Calculated properties

Si, substitutional B complexed with Cr at an interstitial site (B$_\text{Si}$–Cr$_\text{i}$), charge +1, spin 2, about Cs symmetry, nucleus: Si with 1 B at 2.19 Å, 3 Si at 2.38 to 2.45 Å and 1 Cr at 2.61 Å, 2.61 Å from the atom with the most spin
functional: PBEsol on HSE06 geometries
net spin on the atom (in its Voronoi cell): 0.059 electrons